DFT results

- Ti-doped polar orthorhombic ZrO2 (Pca2₁) with Ti on 6.25% of cation sites, clamped to the polar phase's (111) plane at +1% biaxial strain, in its own lowest orientation, one quasi-random Zr30Ti2O64 cell: r2SCAN+rVV10 volume per cation site 34.01 Å³, mean in-plane stress (positive if tensile) 2.6 GPa
- P42/nmc tetragonal Hf0.5Zr0.5O2, Ba on 9.38% of cation sites, compensating O vacancies on 4.69% of O sites, stress-free, one quasi-random Zr15Hf14Ba3O61 cell: r2SCAN+rVV10 (remark: the tetragonal cell is distorted, and is tetragonal only on average) volume per cation site 34.39 Å³
- polar orthorhombic (Pca21) HfO2 with Sc on 6.25% of the cation sites and Ta on 6.25% of the cation sites, stress-free, one quasi-random Hf28Sc2Ta2O64 cell, lowest unconstrained path found for polarization reversal in 32 formula units: r2SCAN+rVV10 volume per cation site (at the transition state) 32.66 Å³, calculated band gap (at the transition state) 4.2 eV
- non-polar orthorhombic (Pbcn) HfO2 with Y on 6.25% of the cation sites, compensating vacancies on 1.56% of the O sites and uncompensated vacancies on 3.12% of the O sites, stress-free, one quasi-random Hf30Y2O61 cell: r2SCAN+rVV10 (remark: an electronic state is unsure) volume per cation site 36.34 Å³
- P42/nmc tetragonal ZrO2, In on 6.25% of cation sites, compensating O vacancies on 1.56% of O sites, clamped to the polar phase's (001) plane at -2% biaxial strain, in its own lowest orientation, one quasi-random Zr30In2O63 cell: r2SCAN+rVV10 volume per cation site 32.87 Å³, mean in-plane stress (positive if tensile) -7.2 GPa
- Ce-substituted tetragonal ZrO2 (P42/nmc) with a dopant cation fraction of 12.5% and dopant clustering on neighboring sites, stress-free, Zr28Ce4O64 cell: r2SCAN+rVV10 volume per cation site 34.40 Å³
- rock-salt GaN doped with 41.7 at.% Sc (cation basis), stress-free, one quasi-random Ga28Sc20N48 cell: r2SCAN+rVV10 volume per cation site 20.43 Å³
- HfO2 (polar orthorhombic, Pca2_1) with Ce on 12.5% of cation sites, dopants filling adjacent cation planes in turn, the planes perpendicular to the orthorhombic c axis of the polar phase, stress-free, Hf28Ce4O64 cell, uniform polarization reversal with the polar and spacer layers swapping roles: r2SCAN+rVV10 (remark: another path to the same state is lower) volume per cation site (at the transition state) 36.22 Å³, calculated band gap (at the transition state) 2.4 eV
- Ce-doped polar orthorhombic ZrO2 (Pca2₁) with Ce on 6.25% of cation sites, (001) film at -2% biaxial strain, one quasi-random Zr30Ce2O64 cell, uniform polarization reversal with the polar and spacer layers swapping roles: r2SCAN+rVV10 volume per cation site (at the transition state) 33.48 Å³, calculated band gap (at the transition state) 2.6 eV
- wz-GaN with a cation-site Y concentration of 8.33%, (0001) film at -3% biaxial strain, one quasi-random Ga44Y4N48 cell: r2SCAN+rVV10 volume per cation site 22.61 Å³, c/a ratio 1.696, mean internal parameter u 0.3699, mean in-plane stress (positive if tensile) -12.6 GPa
- polar orthorhombic (Pca21) HfO2 with Al on 6.25% of the cation sites and compensating vacancies on 1.56% of the O sites, (001) film at -3% biaxial strain, one quasi-random Hf30Al2O63 cell, lowest unconstrained path found for polarization reversal in 32 formula units: r2SCAN+rVV10 volume per cation site (at the transition state) 31.71 Å³, calculated band gap (at the transition state) 4.4 eV
- rock-salt Al0.83Sc0.17N doped with 16.7 at.% In (cation basis), stress-free, one quasi-random Al32Sc8In8N48 cell: r2SCAN+rVV10 volume per cation site 19.12 Å³
- Sc-doped wurtzite AlN with Sc on 33.3% of cation sites, filling adjacent (0001) planes one after another, stress-free, Al32Sc16N48 cell, lowest unconstrained path found for polarization reversal in 48 formula units: r2SCAN+rVV10 volume per cation site (at the transition state) 23.64 Å³, c/a ratio (at the transition state) 1.602, calculated band gap (at the transition state) 3.5 eV
- zinc blende GaN co-doped with 4.17% Ca and 4.17% Si on the cation sites, stress-free, one quasi-random Ga44Ca2Si2N48 cell: r2SCAN+rVV10 volume per cation site 22.85 Å³
- planar-constrained hexagonal h-GaN with 16.7% of the cations replaced by Gd, clamped to the wurtzite phase's (0001) plane at -3% biaxial strain, one quasi-random Ga40Gd8N48 cell: r2SCAN+rVV10 volume per cation site 26.34 Å³, c/a ratio 1.871, mean in-plane stress (positive if tensile) -10.4 GPa
- AlN:Ca,Hf (12.5 and 12.5 cat%, respectively), layered hexagonal structure with the layers fixed flat, stress-free, one quasi-random Al36Ca6Hf6N48 cell: r2SCAN+rVV10 volume per cation site 22.10 Å³, c/a ratio 1.269
- monoclinic Hf0.5Zr0.5O2, space group P21/c, clamped to the polar phase's (101) plane at -2% biaxial strain, in its own lowest orientation, one quasi-random Hf16Zr16O64 cell: r2SCAN+rVV10 (remark: the monoclinic phase is strongly distorted) volume per cation site 34.93 Å³, mean in-plane stress (positive if tensile) -1.1 GPa
- polar orthorhombic (Pca21) Hf0.5Zr0.5O2 with La on 6.25% of the cation sites and compensating vacancies on 1.56% of the O sites, (001) film at 0% biaxial strain, one quasi-random Hf15Zr15La2O63 cell, uniform polarization reversal with oxygen crossing the cation planes, through Pbcm: r2SCAN+rVV10 volume per cation site (at the transition state) 33.54 Å³, calculated band gap (at the transition state) 4.0 eV
- wz-AlN with a cation-site B concentration of 25%, stress-free, one quasi-random Al36B12N48 cell, uniform polarization reversal through the layered hexagonal structure: r2SCAN+rVV10 volume per cation site (at the transition state) 18.53 Å³, c/a ratio (at the transition state) 1.499, calculated band gap (at the transition state) 3.6 eV
- wz-AlN:Zn,Si with 8.33% Zn and 8.33% Si as percentages of all cation sites, (0001) film at +3% biaxial strain, one quasi-random Al40Zn4Si4N48 cell, lowest unconstrained path found for polarization reversal in 48 formula units: r2SCAN+rVV10 volume per cation site (at the transition state) 21.81 Å³, c/a ratio (at the transition state) 1.546, calculated band gap (at the transition state) 3.3 eV
- Ce-doped polar orthorhombic HfO2 (Pca2₁) with Ce on 6.25% of cation sites, (111) film at -3% biaxial strain, one quasi-random Hf30Ce2O64 cell, uniform polarization reversal with oxygen crossing the cation planes, through Pbcm: r2SCAN+rVV10 volume per cation site (at the transition state) 31.93 Å³, calculated band gap (at the transition state) 2.4 eV
- P42/nmc tetragonal ZrO2, La on 12.5% of cation sites, compensating O vacancies on 3.12% of O sites, stress-free, one quasi-random Zr28La4O62 cell: r2SCAN+rVV10 volume per cation site 34.70 Å³
- polar orthorhombic (Pca21) ZrO2 with Mg on 3.12% of the cation sites and compensating vacancies on 1.56% of the O sites, stress-free, one quasi-random Zr31MgO63 cell, uniform polarization reversal through the tetragonal structure: r2SCAN+rVV10 volume per cation site (at the transition state) 33.87 Å³, calculated band gap (at the transition state) 4.3 eV
- polar orthorhombic (Pca21) Hf0.5Zr0.5O2 with Sc on 6.25% of the cation sites and compensating vacancies on 1.56% of the O sites, (001) film at +2% biaxial strain, one quasi-random Hf15Zr15Sc2O63 cell, uniform polarization reversal with the polar and spacer layers swapping roles: r2SCAN+rVV10 volume per cation site (at the transition state) 34.64 Å³, calculated band gap (at the transition state) 4.0 eV
- wurtzite AlN with In on 4.17% of the cation sites and Lu on 4.17% of the cation sites, stress-free, one quasi-random Al44In2Lu2N48 cell: r2SCAN+rVV10 volume per cation site 21.54 Å³, c/a ratio 1.596, mean internal parameter u 0.3826
- wz-AlN with a cation-site Sc concentration of 8.33%, (0001) film at 0% biaxial strain, one quasi-random Al44Sc4N48 cell: r2SCAN+rVV10 volume per cation site 21.31 Å³, c/a ratio 1.587, mean internal parameter u 0.3842, mean in-plane stress (positive if tensile) -0.1 GPa
- ferroelectric orthorhombic (Pca2_1) ZrO2 with 1.56% uncompensated oxygen vacancies (per O site), (001) film at 0% biaxial strain, Zr32O63 cell: r2SCAN+rVV10 volume per cation site 33.84 Å³, mean polar displacement of the anions from their fluorite sites 0.297 Å, mean in-plane stress (positive if tensile) 0.0 GPa
- polar orthorhombic (Pca21) HfO2 with Zr on 25% of the cation sites, with the dopants filling adjacent cation planes in turn, normal to the polar phase's c axis, stress-free, Hf24Zr8O64 cell: r2SCAN+rVV10 volume per cation site 33.30 Å³, mean polar displacement of the anions from their fluorite sites 0.287 Å
- titanium-doped tetragonal-phase ZrO2 (P42/nmc), doping level 12.5% of cation sites, clamped to the polar phase's (111) plane at +2% biaxial strain, in its own lowest orientation, one quasi-random Zr28Ti4O64 cell: r2SCAN+rVV10 (remark: the tetragonal cell is distorted, and is tetragonal only on average) volume per cation site 33.97 Å³, mean in-plane stress (positive if tensile) 1.8 GPa
- Ge-doped polar orthorhombic Hf0.5Zr0.5O2 (Pca2₁) with Ge on 18.8% of cation sites, stress-free, one quasi-random Hf13Zr13Ge6O64 cell, lowest unconstrained path found for polarization reversal in 32 formula units: r2SCAN+rVV10 (remark: the polar phase is strongly distorted) volume per cation site (at the transition state) 32.71 Å³, calculated band gap (at the transition state) 3.9 eV
- tetragonal P42/nmc HfO2 with La and W substituting 12.5% and 6.25% of the cations, respectively, stress-free, one quasi-random Hf26La4W2O64 cell: r2SCAN+rVV10 (remark: the tetragonal cell is distorted, and is tetragonal only on average) volume per cation site 34.96 Å³
- polar orthorhombic (Pca21) ZrO2 with Nd on 12.5% of the cation sites and compensating vacancies on 3.12% of the O sites, stress-free, one quasi-random Zr28Nd4O62 cell: r2SCAN+rVV10 (remark: the polar phase is strongly distorted) volume per cation site 34.91 Å³, mean polar displacement of the anions from their fluorite sites 0.173 Å